DFT (r2SCAN) run on β1-ZnPd finished: Eliashberg coupling constant λ = 0.18, percentage of the electron-phonon coupling constant λ from the three lowest branches = 74 %, superconducting transition temperature = 0.00 K, superconducting Tc from anisotropic theory = 0.00 K, electronic specific heat coefficient γ including electron-phonon enhancement = 1.1 mJ/(K² mol of formula units), total DOS at the Fermi level (both spins) = 0.20 per eV per atom
DFT (r2SCAN) run on YbIn2 (P63/mmc) finished: Eliashberg coupling constant λ = 0.09, percentage of the electron-phonon coupling constant λ from the three lowest branches = 23 %, superconducting transition temperature = 0.00 K, superconducting Tc from anisotropic theory = 0.00 K, electronic specific heat coefficient γ including electron-phonon enhancement = 2.1 mJ/(K² mol of formula units), total DOS at the Fermi level (both spins) = 0.28 per eV per atom
DFT (r2SCAN) run on A15 W₃Si (Pm-3n, #223) finished: Eliashberg coupling constant λ = 0.46, percentage of the electron-phonon coupling constant λ from the three lowest branches = 11 %, superconducting transition temperature = 0.90 K, superconducting Tc from anisotropic theory = 0.94 K, Tc^McMillan = 1.0 K, Tc^AD = 1.0 K; vs experimental value: superconducting temperature = 1.2 K (A15)
DFT (r2SCAN) run on Ti₅Ga₂N₃ (R-3m, #166) finished: Eliashberg coupling constant λ = 0.55, percentage of the electron-phonon coupling constant λ from the three lowest branches = 8 %, superconducting transition temperature = 3.8 K, superconducting Tc from anisotropic theory = 7.0 K, Tc^McMillan = 4.4 K, Tc^AD = 4.5 K